Computed values

hexagonal NV (P6̄m2), vacancy-mediated migration of Pd, on N's site, paired with a vacancy of N by r²SCAN (remark: not checked against measurements; an upper bound; activation energies built on it missed their lab check) -> migration barrier (within the (001) plane) 3.57 eV, upper bound on the migration barrier (in all three dimensions) 3.88 eV, top of the highest hop in which the guest moves (above the lowest guest-vacancy pair) 1.07 eV
diffusion of the pair of substitutional Mn and a vacancy on Si sites in bulk C54 TiSi2 by RPBE (remark: not checked against measurements) -> migration barrier 0.74 eV
cubic CTa, vacancy-mediated N diffusion on the C sublattice, path: the lowest for long-range travel by RPBE (remark: not checked against measurements) -> migration barrier 3.46 eV
hexagonal Hf (P6₃/mmc), vacancy-mediated migration of Mg, on Hf's site, paired with a vacancy of Hf by PBEsol on r2SCAN geometries (remark: not checked against measurements) -> migration barrier (within the (001) plane) 0.89 eV, upper bound on the migration barrier (in all three dimensions) 1.00 eV, top of the highest hop in which the guest moves (above the lowest guest-vacancy pair) 0.83 eV, solute-vacancy binding energy (positive if they attract) 0.03 eV